Computed values

1. BaCo2V2O8 in R-3: HSE06 computed least direct gap 3.67 eV
2. LaGdIr2P2O2 in P4mm: r2SCAN net magnetic moment 0.0 μB per atom
3. CsCuPaS4 in P21/m: r²SCAN+rVV10 electrons per atom (filled shells, Cs 5p) 6.0, band centre from the Fermi level (filled shells, Cs 5p) -8.40 eV, electrons per atom (filled shells, Cu 3d) 9.5, band centre from the Fermi level (filled shells, Cu 3d) -2.81 eV, electrons per atom (filled shells, Pa 6d) 2.8, electrons per atom (filled shells, Pa 5f) 1.7
4. Ca2Au4Al3 in Cmce: r2SCAN states at Fermi level with spin-orbit coupling 0.37 per eV per atom
5. ScCo2Ge2 in I4/mmm: r2SCAN unscreened plasma energy of free electrons 3.14 eV, lowest plasmon 17.54 eV, plasmonic quality −ε1/ε2 at 633 nm 0.01, sunlight absorbed by an opaque piece 47 %, daylight through a 10 nm film 36 %, width of hyperbolic range 0.00 eV
6. C8H10Mn3N8O10 in P2_1/c: r²SCAN+rVV10 nearest neighbours (O–H) 0.98 Å, nearest neighbours (N–H) 1.02 Å, nearest neighbours (C–O) 1.25 Å, nearest neighbours (N–N) 1.32 Å, nearest neighbours (C–N) 1.35 Å, nearest neighbours (Mn–O) 2.10 Å
7. Sr2CaAg9 in R-3m: r2SCAN nearest neighbours (Ag–Ag) 2.82 Å, nearest neighbours (Sr–Ag) 3.29 Å, nearest neighbours (Ca–Ag) 3.30 Å
8. Na3Bi(AsO4)(BO3) in P2_1/m: r2SCAN mean Bader basin volume (Na) 9.1 Å³, mean Bader basin volume (Bi) 19.1 Å³, mean Bader basin volume (B) 1.9 Å³, mean Bader basin volume (As) 8.0 Å³, mean Bader basin volume (O) 17.7 Å³
9. Sc4Ni2PdAu in R-3m: r2SCAN resistivity times mean free path along worst axis 10.5 ×10⁻¹⁶ Ω m²
10. C14H14ClN in P-1: r²SCAN with spin–orbit coupling valence spin splitting 0.00 meV, valence spin splitting coefficient α 0.00 eV Å, conduction spin splitting 0.00 meV, conduction spin splitting coefficient α 0.00 eV Å
11. Cu4As in I4/m: r2SCAN field gradient Vzz (Cu) 1.80 ×10²¹ V/m², field gradient's asymmetry (Cu) 0.61, quadrupole coupling size (Cu) 9.57 MHz, highest NQR line (Cu) 5.07 MHz, field gradient Vzz (As) -3.01 ×10²¹ V/m², field gradient's asymmetry (As) 0.00
12. Mg4In2Ga in Cmcm: r2SCAN absorption of a small sphere in water (400 to 700 nm) 7.4 μm²/μm³, absorption of a small sphere in water (700 to 1350 nm) 2.6 μm²/μm³